Computed values

Within DFT-HSE06, F on C's site next to interstitial F in 4H-SiC (P63mc) (4H polytype, charge +1, spin 1/2, on the quasi-cubic site of C, about C1 symmetry, nucleus: Si with 1 F at 1.76 Å and 3 C at 1.83 to 1.85 Å, 3.64 Å from the atom with the most spin) (remark: probably depends on the cell's size) is found to have a N↑ − N↓ in the atom's Voronoi cell of 0.084 electrons, a local s-channel spin population (PAW-sphere projection) of 0.003 electrons, a net p-electron spin within the atom's projector augmented-wave sphere of 0.038 electrons and a d-projected spin magnetization within the atom's PAW sphere of 0.002 electrons.
Mn(Si) in diamond cubic elemental silicon (charge 0, spin 3/2, about C3v symmetry, nucleus: Si with 4 Si at 2.36 to 2.37 Å, 5.94 Å from the atom with the most spin, mean of 6 alike) was studied in r2SCAN on HSE06 geometries (remark: may be spin-contaminated), where its N↑ − N↓ in the atom's Voronoi cell equals -0.020 electrons.
Within DFT-HSE06, Ni on Hf's site in monoclinic HfO2 (P21/c) (charge 0, spin 1, about C1 symmetry, nucleus: Hf with 7 O at 2.03 to 2.21 Å, 4.11 Å from the atom with the most spin) (remark: the ground state is unsure) is found to have a N↑ − N↓ in the atom's Voronoi cell of -0.009 electrons, a net p-electron spin within the atom's projector augmented-wave sphere of -0.001 electrons and a d-projected spin magnetization within the atom's PAW sphere of -0.009 electrons.
Within DD-PBE0 on HSE06 geometries, the C(Si)–F(O) pair in α-quartz silicon(IV) oxide (charge 0, spin 1/2, about C1 symmetry, nucleus: Si with 4 O at 1.61 to 1.64 Å, 2.67 Å from the atom with the most spin) is found to have a N↑ − N↓ in the atom's Voronoi cell of 0.004 electrons.
The Ti(Si)–Va(N) pair in beta-trisilicon tetranitride (P6_3/m, no. 176) (charge -2, spin 1/2, on the N site with 3 Si at a mean 1.74 Å, about Cs symmetry, nucleus: Ti with 3 N at 2.00 to 2.02 Å, part of the defect and with the most spin) was studied in r2SCAN on HSE06 geometries, where its N↑ − N↓ in the atom's Voronoi cell equals 0.781 electrons.